Computed values

With DFT (PBE), we obtain for a (11-20) slab of rhombohedral Al1 Sb2 Sc1 (R3m, rhombohedral) (t_film = 8.9 Å) an average nearest-neighbor distance of 2.759 Å, a slab thickness between the outermost nuclei of 7.221 Å and a minimum atomic pair distance r_min of 2.653 Å.
Calculations on a (010) slab of monoclinic Ge1 Li4 S6 Si1 (Cm, monoclinic) (t_film = 17.7 Å) with DFT (PBE) yield a specific surface energy of 0.2 J/m2.